Computed values

With PBEsol, we obtain for CoCu2In2 (P3m1, trigonal) a lowest optical phonon at the zone centre (negative if imaginary) of 97.81 cm⁻¹.